First-principles data

PBE gives spinel cobalt rhodium oxide a magnetic moment per atom of 0.43 Bohr magnetons per atom.